compound; space group; system; functional; remark; total magnetic moment in charge state -4 [μB]
monoclinic HfO2; P21/c; La on Hf's site next to W on Hf's site; HSE06; some electrons of La_Hf–W_Hf(-4) may be the host's own; 1